Computed values

NiCoB in Fdd2, No. 43, Fe-on-Co substitution, 1 out of 8 by HSE06 => density of states within about 0.4 eV of the Fermi level 0.237 states/eV per atom, spin polarisation near the Fermi level 13.17 %, net spin moment of the cell 9.008 μB, largest spin moment on one atom 2.865 μB
V5TaC6 in C2/m, No. 12, neutral C monovacancy (site 2 of 2), periodic cell with 36 atoms by SG4 => density of states within about 0.4 eV of the Fermi level 0.544 states/eV per atom
Zn6AgAu8 in R-3, No. 148 by PET-OMat-S (machine-learned potential) => shear modulus (Hill average) 19.54 GPa, Young's modulus (Hill average) 54.60 GPa, elastic constant C11 111.5 GPa, elastic constant C12 66.45 GPa, elastic constant C13 75.17 GPa, elastic constant C33 152.5 GPa
Ti2GaC in R3m, N substituting for C, 1 in 7 by r²SCAN => lattice constant a 3.052 Å, lattice constant c 20.13 Å, mean distance from the doped site to its 6 nearest neighbours 2.087 Å, change in volume per atom -0.812 %
InPtY2, (110)-oriented slab, roughly 10 angstroms thick, using the ordered phase's crystallographic axes by PBEsol => lattice constant a 4.920 Å, lattice constant b 7.641 Å, mean distance to the nearest neighbour 2.933 Å, height between the outermost atoms 7.518 Å
GaZnCuSe3 in Cm, No. 8 by r²SCAN => theoretical smallest direct gap 0.435 eV
pilsenite (Bi4Te3) in R-3m, Pb substituting for Bi (6-fold site), 1 in 16 by r²SCAN => substitution energy -0.49 eV
Ga2In5P3As4 in Cm, No. 8, neutral In monovacancy (site 3 of 5), 42-atom cell, μi = μi(pure element) by PBEsol (remark: doubtful) => defect formation energy 3.60 eV